Calculated properties

## AuCu3-type YSn3 [Pm-3m]
r2SCAN meta-GGA results
bulk modulus: 63 GPa

## rhombohedral EuHCl [R3̄m, no. 166]
DFT (PBE) results
largest atomic magnetic moment: 6.55 μ_B
volume magnetization μ_0M: 1.09 T
absolute spin polarisation at the Fermi level: 100 %
energy gain of the FM state over the most stable alternative spin configuration: 0.0 meV per magnetic atom

## monoclinic Sr₃Fe₃W₂O₁₂ [C2, no. 5]
r²SCAN+U results
ρ_calc: 6.67 g cm⁻³
signed distance to the hull of all other phases (positive above): 51 meV atom⁻¹

## monoclinic Ba₂Fe₄Cr₂O₁₁ [C2, no. 5]
r²SCAN+U results
enthalpy of formation: -2.22 eV/atom